Computed values

Compound & Space group & Functional & Theoretical direct gap E$_g$^dir [eV] & experiment \\
\hline
c-Zr$_3$N$_4$ & No. 220 & vdW-DF2 & 1.06 & band gap 1.6 eV (cubic Th3P4 type, direct; spectroscopy combined with theory, soft X-ray spectroscopy) \\